Compound & Case & Method & Remark & Result \\
\hline
third intermediate in the aqueous cleavage of the Si-N bond of Si(CH3)(NH2)2-NHSiH3 (a cluster model of SiCN) by HF2⁻ & 3 further explicit waters, etchant at 1 mol/L, associative path; at this point: adduct & ωB97M-V/SMD//B3LYP-D4 & - & Si-N Wiberg bond order (bond to the leaving group) 0.31; q_IAO(central Si) 1.72 e; IAO charge q(N) of the leaving atom -0.96 e; Wiberg bond order (WBO) of the new silicon–fluorine bond 0.49 \\
a free-standing (111) film of 2 cation layers cut from non-polar orthorhombic (Pbcn) HfO2 & indexed on a 4.9 × 5.7 × 5.2 Å cell, bare & r2SCAN+rVV10 & not checked against measurements & average bond length in cation layer 1 from the surface (averaged over both surfaces) 2.042 Å \\